First-principles data

## Ti₂W₃, (0001)-cut slab, film thickness ~9 Å, {111}-oriented with respect to the parent cubic axes, Ge in place of the outermost Ti
GGA-PBEsol results
mean distance to the nearest neighbour: 2.605 Å
height between the outermost atoms: 7.790 Å
distance from a replaced site to the nearest atom of the rest of the film: 2.638 Å

## Zr5Fe4Co in P4/mmm, (110) surface, 8.8 Å film
r²SCAN results
mean distance to the nearest neighbour: 2.686 Å
distance between the film's outermost nuclei: 6.918 Å
shortest distance between two atoms: 2.575 Å

## YZn₂Ga in P6₃/mmc, (101̄0)-oriented surface, film 11.1 angstroms in thickness
r²SCAN results
mean distance to the nearest neighbour: 2.676 Å
distance between the film's outermost nuclei: 9.849 Å
shortest distance between two atoms: 2.526 Å

## MgTi2Pt2 in P4/mbm, (101) surface, 9.6 Å film
r²SCAN results
mean distance to the nearest neighbour: 2.567 Å
distance between the film's outermost nuclei: 9.305 Å
shortest distance between two atoms: 2.444 Å

## AgCuO₂ in P2₁/c, (001)-oriented surface, film 7.2 angstroms in thickness
GGA-PBEsol results
mean distance to the nearest neighbour: 1.902 Å
distance between the film's outermost nuclei: 6.073 Å
shortest distance between two atoms: 1.807 Å

## Mg2Pd2Ga3, (001) film, about 12 Å thick (on the ordered crystal's own axes), with Zn for the outermost Ga
GGA-PBEsol results
mean distance to the nearest neighbour: 2.567 Å
height between the outermost atoms: 11.35 Å
distance from a replaced site to the nearest atom of the rest of the film: 2.531 Å

## MnRu₂Sn in Fm3̄m, (110)-oriented surface, film 4.3 angstroms in thickness
r²SCAN results
remark: not the ground state; doubtful
mean distance to the nearest neighbour: 2.623 Å
distance between the film's outermost nuclei: 3.039 Å
shortest distance between two atoms: 2.571 Å

## WNi₃ in P6₃/mmc, (0001)-oriented surface, film 4.2 angstroms in thickness
r²SCAN results
mean distance to the nearest neighbour: 2.425 Å
distance between the film's outermost nuclei: 2.198 Å
shortest distance between two atoms: 2.425 Å

## Ti3Co2Cu in P4/mmm, (110) surface, 4.2 Å film
GGA-PBEsol results
mean distance to the nearest neighbour: 2.346 Å
distance between the film's outermost nuclei: 2.193 Å
shortest distance between two atoms: 2.299 Å

## Hf₃Ti₂In, (010)-cut slab, ~13 Å thick ({110} of the parent tetragonal lattice), outermost Ti replaced by Zr
GGA-PBEsol results
mean distance to the nearest neighbour: 2.985 Å
height between the outermost atoms: 11.04 Å
distance from a replaced site to the nearest atom of the rest of the film: 2.997 Å

## titanium monoselenide in P6̄m2, (112̄0)-oriented surface, film 11.8 angstroms in thickness
r²SCAN results
mean distance to the nearest neighbour: 2.564 Å
distance between the film's outermost nuclei: 10.82 Å
shortest distance between two atoms: 2.518 Å

## HfZr₂Rh₃ in Immm, (001)-oriented surface, film 14.9 angstroms in thickness
r²SCAN results
mean distance to the nearest neighbour: 2.711 Å
distance between the film's outermost nuclei: 12.54 Å
shortest distance between two atoms: 2.680 Å

## Zr5Ag in P4/mmm, (101) surface, 9.2 Å film
r²SCAN results
mean distance to the nearest neighbour: 3.041 Å
distance between the film's outermost nuclei: 8.079 Å
shortest distance between two atoms: 2.994 Å

## SrRuRhSi2 in I-4m2, (100) surface, 6.2 Å film
r²SCAN results
mean distance to the nearest neighbour: 2.528 Å
distance between the film's outermost nuclei: 4.633 Å
shortest distance between two atoms: 2.318 Å

## LaCoN3 in P-1, (100) surface, 12.1 Å film
HSE results
mean distance to the nearest neighbour: 1.647 Å
distance between the film's outermost nuclei: 11.20 Å
shortest distance between two atoms: 1.146 Å

## Sc2ZrGa2, (101) film, about 12 Å thick (on the ordered crystal's own axes), with In for the outermost Ga
GGA-PBEsol results
mean distance to the nearest neighbour: 2.758 Å
height between the outermost atoms: 11.68 Å
distance from a replaced site to the nearest atom of the rest of the film: 2.700 Å

## YHfPt₄Ga₂ in P6̄m2, (112̄0)-oriented surface, film 10.7 angstroms in thickness
r²SCAN results
mean distance to the nearest neighbour: 2.626 Å
distance between the film's outermost nuclei: 8.649 Å
shortest distance between two atoms: 2.539 Å

## Ti₅Ru₄Al in P4/mmm, (110)-oriented surface, film 6.5 angstroms in thickness
r²SCAN results
mean distance to the nearest neighbour: 2.585 Å
distance between the film's outermost nuclei: 4.543 Å
shortest distance between two atoms: 2.489 Å

## Hf₃Ni₂Si₄ in C2/m, (010)-oriented surface, film 7.8 angstroms in thickness
r²SCAN results
mean distance to the nearest neighbour: 2.403 Å
distance between the film's outermost nuclei: 6.214 Å
shortest distance between two atoms: 2.179 Å

## VSn in I4/mmm, (001)-oriented surface, film 14.8 angstroms in thickness
r²SCAN results
mean distance to the nearest neighbour: 2.690 Å
distance between the film's outermost nuclei: 12.05 Å
shortest distance between two atoms: 2.543 Å

## PdTl₂F₆ in P3̄m1, (101̄0)-oriented surface, film 10.2 angstroms in thickness
HSE results
mean distance to the nearest neighbour: 2.114 Å
distance between the film's outermost nuclei: 8.476 Å
shortest distance between two atoms: 1.885 Å

## Ti3Mo2Zn in P4/mmm, (101) surface, 6.0 Å film
r²SCAN results
mean distance to the nearest neighbour: 2.547 Å
distance between the film's outermost nuclei: 4.643 Å
shortest distance between two atoms: 2.474 Å

## MgHf₂Ir₃ in P4/mmm, (110)-oriented surface, film 6.7 angstroms in thickness
r²SCAN results
mean distance to the nearest neighbour: 2.703 Å
distance between the film's outermost nuclei: 4.680 Å
shortest distance between two atoms: 2.616 Å

## Sc₃Ga in Pm3̄m, (311)-oriented surface, film 7.8 angstroms in thickness
r²SCAN results
mean distance to the nearest neighbour: 2.856 Å
distance between the film's outermost nuclei: 6.590 Å
shortest distance between two atoms: 2.721 Å